DFT results

Calculations on Cd2ZrO4 in Pbam with DFT-PBEsol (remark: doubtful) yield a hole mass (harmonic mean over directions) of 1.175 m_e.
Calculations on Li2YLuSeS3 in Pm with AM05 yield a volume of 20.1 Å³/atom.
With DFT-PBEsol, we obtain for YTi2N3 in I4/mmm a formation energy of -1.69 eV/atom.
Calculations on VPt in Pm-3m (on the lattice of VRu) with DFT-HSE06 yield a net magnetic moment of 1.45 μB/atom.
With DFT-PBEsol, we obtain for CaCdHf2O6 in Imm2 an elastic Debye temperature of 470.4 K.
Calculations on InB4P5 in Imm2 with DFT-HSE06 yield a formation energy of -0.21 eV/atom.
Calculations on VIrSb in F-43m (under an applied pressure of 2.5 GPa) with DFT (LDA) yield a lowest optical phonon at the zone centre (negative if imaginary) of 209.2 cm⁻¹.
With TPSS, we obtain for Ir2PtNi in I-4m2 a density of states within about 0.2 eV of the Fermi level of 1.175 states/eV per atom and a mean Fermi velocity of 3.373 10⁵ m/s.